DFT results

OH-terminated amorphous SiO2 (4.1 OH nm⁻²), etch step (*O)2SiF2 + H2O(g) + H2O(g) → (*O)SiF2(OH) + *OH + H2O(g) (H2O breaking the Si-O back bond, with a second H2O as the proton's relay; once the site has reacted with 1 HF), reacting Si: initial d(Si-F) = 1.57, 1.58 Å, d(Si-O) = 1.60, 1.61 Å, 1.61 Å bond broken, 1.45 nm² supercell
functional: r²SCAN+rVV10
remark: not checked against measurements; one patch of a glass that a learned potential made; one site of one small amorphous model; the surface is metastable, as it has a lower form
combined adsorption energy E_ads of both molecules in the pre-reaction complex (negative if favourable): -1.45 eV
overall reaction energy (isolated reactants to isolated products): -0.53 eV

(2×1)-reconstructed Si(100) carrying one H on every dimer atom, etch step (*Si)SiF3 + HF(g) + HF(g) → *SiH + HF(g) + SiF4(g) (HF breaking the last Si-Si back bond, with a second HF as the proton's relay; once the site has reacted with 2 HF), cell area 1.18 nm²
functional: RPBE//r²SCAN+rVV10
remark: not checked against measurements
combined adsorption energy of the two reactant molecules before reaction (negative = exothermic): -0.14 eV
overall reaction energy, separated reactants to separated products: -1.81 eV
energy of reaction from the isolated reactants to the adsorbed products, without desorption: -1.63 eV
total desorption energy of both gaseous products: -0.18 eV